Calculated properties

formula & system & functional & remark & result \\
\hline
a-In2O3:F_i & at a site where it rests at charge -1 as a fluoride ion, with F bonded to In at 2.24 Å, In at 2.40 Å, In at 2.41 Å, In at 2.58 Å, Fermi level at the conduction band minimum, against ½F2 & HISS & a learned potential made the glass; not checked against measurements; one site in one model & formation energy in charge state -1 -4.16 eV \\
(10-10)-oriented 180° domain wall in SiC with the wurtzite structure & IDB* boundary on {10-10}, -4% equibiaxial strain ⊥ c & DFT (PBEsol) & not checked against measurements & domain wall formation energy (DWE) 574.1 mJ/m²; Peierls barrier of the domain wall per unit area 1183.4 mJ/m²; polarization difference across the domain wall 420.9 μC/cm² \\
substitutional chlorine impurity (Cl_O) in an amorphous oxide of In and Zn in the atomic ratio 5:1 & at an O site originally bonded to Zn at 2.04 Å, In at 2.27 Å, In at 2.32 Å, In at 2.43 Å, In at 2.53 Å & DD-PBE0 & a learned potential made the glass; not checked against measurements; one site in one model & energy of the oxygen vacancy filling reaction with half a molecule of Cl2 (defect charge +2 unfilled and +1 filled, Fermi level at the conduction band minimum, negative if favoured) -1.67 eV \\
AlH(Me-amd)* decomposition to AlH* and Me-amd* over Al/Sc-terminated Al3Sc(111) & Me-amd: N,N'-dimethylacetamidinate & RPBE//rev-vdW-DF2 & DFT didn't follow the whole path & intrinsic activation energy of the surface step, from the adsorbed reactant 1.01 eV \\